First-principles data

Formula & Symmetry & Case & Method & Remark & Result & measured \\
\hline
titanium oxide Ti$_{3}$O & P312 & (0001) surface, outermost layer a half layer of O, subsurface 3 Ti & r2SCAN & - & electron work function 4.24 eV & - \\
ZrMo$_{2}$O$_{8}$ (zirconium(IV) molybdate) & C2/m & fluorine on the oxygen site (F$_{\mathrm{O}}$), site multiplicity 4, Wyckoff letter i, coordinates 0.39, 0, 0.63 & HSE06 & further charges may be stable & E$_{ZPL}$ (hole capture, initial charge 0) 3.56 eV; E$_{rel}$ (h⁺ capture at q = 0) 1.28 eV; average phonon energy ⟨ħω⟩ for hole trapping at a defect of charge 0 88 meV; lower-bound estimate of the Huang–Rhys parameter S for hole trapping in charge state 0 14.4; classical activation energy for non-radiative capture of a hole by the defect with charge 0 1.02 eV; PL peak position for radiative hole capture by the 0 charge state 2.29 eV & - \\
rubidium yttrium oxide RbYO$_{2}$ & R$\bar{3}$m & (0001) surface, outermost layer a half layer of Rb, subsurface O & r2SCAN & The ionisation energy lies outside the usual range, so it may be wrong & surface energy 0.63 J/m2 & - \\
intermetallic Zr$_{6}$CuBi$_{2}$(10$\bar{1}$0) surface & P$\bar{6}$2m & outermost layer Zr, subsurface Bi & r2SCAN & - & surface energy 1.42 J/m2 & - \\
Ge1 O2 V1 & R$\bar{3}$m & - & r2SCAN & - & first-neighbor distance r(V–O) 2.00 angstrom; first-neighbor distance r(Ge–O) 2.13 angstrom & - \\
ferroelectric orthorhombic hafnium(IV) oxide & - & nickel interstitial defect (Ni$_{\mathrm{i}}$) & DD-RSH-CAM & - & (1−/2−) charge transition level above the VBM 6.38 eV; (1−/2−) charge transition level below the CBM 0.80 eV & - \\
double perovskite Ba$_{2}$CaTeO$_{6}$ & - & tellurium vacancy defect (v$_{\mathrm{Te}}$) & r2SCAN with HSE06 band edges & further charges may be stable & number of unpaired electrons in the -5 charge state 1; number of unpaired electrons in the -6 charge state 0.00 & - \\
HgCdO2 & C2/m & (11-1) surface, ending in O over HgCd & r2SCAN & - & displacement of surface oxygen atoms away from the middle of the slab -0.14 angstrom & - \\
Sr6CaHf(BO3)6 & R-3 & B vacancy, in the growth that favours it most & r2SCAN with HSE06 band edges & further charges may be stable & ΔE$_{f}$(q = +2) with the Fermi energy at the VBM 1.04 eV; ΔE$_{f}$(q = +1) with the Fermi energy at the VBM 1.74 eV; ΔE$_{f}$(q = 0) with the Fermi energy at the VBM 3.45 eV; ΔE$_{f}$(q = -1) with the Fermi energy at the VBM 5.84 eV; ΔE$_{f}$(q = -2) with the Fermi energy at the VBM 8.98 eV; ΔE$_{f}$(q = -3) with the Fermi energy at the VBM 12.00 eV & - \\
strontium aluminum antimonide Sr$_{5}$Al$_{2}$Sb$_{6}$ & Pnma & tin on the antimony site (Sn$_{\mathrm{Sb}}$), Wyckoff position 4c at (0.5, 0.25, 0.91) & r2SCAN+rVV10 with HSE06 band edges & - & 0–0 transition energy for electron capture starting from charge state 0 1.01 eV; Franck–Condon shift for electron capture at charge 0 0.18 eV; average phonon energy for electron capture in charge state 0 16 meV; lower limit on the Huang–Rhys factor for electron capture by a center of charge 0 10.7; classical barrier for nonradiative electron capture in the 0 charge state 0.98 eV; emission peak energy for radiative electron capture in charge state 0 0.83 eV & - \\
beta-Si3N4 & P63/m & O on N's site next to interstitial O & PBE0 & - & binding energy E$_{b}$ (positive if bound) for O$_{\mathrm{N}}$ (q = +1) + O$_{\mathrm{i}}$ (q = -1) -> (O$_{\mathrm{N}}$–O$_{\mathrm{i}}$) (q = 0) 2.23 eV & - \\
Mg6SeS5 & C2/m & Se vacancy & r2SCAN with HSE06 band edges & - & emission FWHM at room temperature for hole capture in charge state +1 0.54 eV & - \\
Nb5Si3B & P63/mcm & (0001) surface, ending in half a plane of Nb2B over Nb3Si3 & r2SCAN & - & azimuthally averaged tensile surface stress 1.1 N/m & - \\
barium hafnium nitride BaHfN$_{2}$ & P4/nmm & barium vacancy defect (v$_{\mathrm{Ba}}$), in the growth environment that most promotes this defect & r2SCAN with HSE06 band edges & further charges may be stable & defect formation energy at mid-gap 2.87 eV & - \\
C$_{4}$H$_{6}$HgN$_{8}$(100) surface & I4$_{1}$/a & outermost layer a half layer of N, subsurface CH & r2SCAN+rVV10 & - & surface energy 0.47 J/m2 & - \\
barium zirconium oxide Ba$_{4}$Zr$_{3}$O$_{10}$ & I4/mmm & niobium on the zirconium site (Nb$_{\mathrm{Zr}}$), at (0, 0, 0), Wyckoff 2a & DD-RSH-CAM & further charges may be stable & (1+/0) charge transition level above the VBM 4.51 eV; (1+/0) charge transition level below the CBM 1.39 eV; (0/1−) charge transition level above the VBM 5.16 eV; (0/1−) charge transition level below the CBM 0.74 eV; (1−/2−) charge transition level above the VBM 5.61 eV; (1−/2−) charge transition level below the CBM 0.29 eV & - \\
Ge0.5Ti0.5O2 & P42/mnm & random alloy & r2SCAN & - & E$_{f}$ -2.54 eV per atom & - \\
scheelite-type potassium tetraoxorhenate(VII) & - & (001) surface, outermost layer 2 O, subsurface KRe & r2SCAN & - & surface energy 0.21 J/m2 & - \\
bixbyite yttrium sesquioxide & - & silicon–silicon complex (Si$_{\mathrm{Y}}$–Si$_{\mathrm{Y}}$) & PBE0 & the host may rearrange around Si_Y–Si_Y(+4) & binding energy E$_{b}$ (positive if bound) for Si$_{\mathrm{Y}}$ (q = +2) + Si$_{\mathrm{Y}}$ (q = +2) -> (Si$_{\mathrm{Y}}$–Si$_{\mathrm{Y}}$) (q = +4) 0.24 eV & - \\
CdZn2Se3 & Cc & (010) surface, ending in CdZnSe over Se, from the bulk band edges & HSE06 & - & ionization potential 6.27 eV & - \\
potassium gold sulfide KAuS$_{5}$ & Ibam & (100) surface, outermost layer 4 S, subsurface S, from the bulk band edges & HSE06 & - & EA 3.67 eV & - \\
intermetallic BaSr$_{2}$Pt & Cmcm & - & r2SCAN+rVV10 & - & first-neighbor distance r(Ba–Pt) 3.12 angstrom; first-neighbor distance r(Sr–Pt) 3.19 angstrom & - \\
Nb1 O4 Sb1 & Pna2$_{1}$ & antimony vacancy defect (v$_{\mathrm{Sb}}$) & r2SCAN with HSE06 band edges & further charges may be stable & (1+/1−) charge transition level above the VBM 0.36 eV; (1+/1−) charge transition level below the CBM 3.37 eV; (1−/3−) charge transition level above the VBM 0.97 eV; (1−/3−) charge transition level below the CBM 2.75 eV & - \\
thallium bismuth mercury bromide TlBiHg$_{2}$Br$_{8}$ & P$\bar{1}$ & - & r2SCAN+rVV10 & - & first-neighbor distance r(Hg–Br) 2.52 angstrom; first-neighbor distance r(Bi–Br) 2.84 angstrom; first-neighbor distance r(Tl–Br) 3.29 angstrom & - \\
zinc-blende InSb & F-43m & (110) surface, ending in InSb over InSb, from the bulk band edges & r2SCAN+rVV10 & - & ionization potential 4.71 eV & ionisation energy = 4.77 eV (single crystal, (110) face, photoelectric threshold) \\
TeO2 & C2/c & (010) surface, ending in Te over 2 O & r2SCAN+rVV10 & - & surface energy 0.36 J/m2 & - \\
DyCo(CN)$_{6}$ (dysprosium hexacyanocobaltate(III)) & P6$_{3}$/mmc & (11$\bar{2}$0) surface, outermost layer 2 C, subsurface 2 N and DyCoC$_{2}$N$_{2}$ & r2SCAN & - & surface energy 0.79 J/m2 & - \\
monoclinic gallium sesquioxide & - & nitrogen–nitrogen complex (N$_{\mathrm{O}}$–N$_{\mathrm{O}}$) & HSE06 & - & net magnetic moment of the defect with charge +3 1 μ_B; net magnetic moment of the defect with charge +2 0 μ_B; net magnetic moment of the defect with charge 0 0 μ_B; net magnetic moment of the defect with charge -2 0 μ_B & - \\
K4 Nb8 O34 P4 Si1 & P$\bar{4}$m2 & silicon antisite on the niobium site (Si$_{\mathrm{Nb}}$), site multiplicity 4, Wyckoff letter i, coordinates 0.32, 0.32, 0.5 & r2SCAN with HSE06 band edges & By its imaginary polar vibration the perfect crystal would distort at 0 K, and these numbers are for the undistorted form & number of unpaired electrons in the +1 charge state 0.00; number of unpaired electrons in the 0 charge state 1; number of unpaired electrons in the -1 charge state 0.00 & - \\
manganese iron germanide MnFeGe & Pmmn & (100) surface, outermost layer MnFeGe, subsurface MnFeGe & r2SCAN & - & azimuthally averaged tensile surface stress 1.0 N/m & - \\
Zn0.857Pb0.143Te & F-43m & random alloy & r2SCAN+rVV10 & The cell didn't keep the structure that is given, since its atoms moved up to 1.4 Å from their sites, so its values are those of a distorted form & avg. interatomic distance for bonded Zn–Te pairs 2.65 angstrom; avg. interatomic distance for bonded Pb–Te pairs 3.09 angstrom & - \\
cesium tungsten chloride Cs$_{3}$W$_{2}$Cl$_{9}$ & P6$_{3}$/mmc & (10$\bar{1}$1) surface, outermost layer Cl, subsurface Cs & r2SCAN+U+rVV10 & - & local magnetic moment of the topmost W atoms 1.78 μ_B & - \\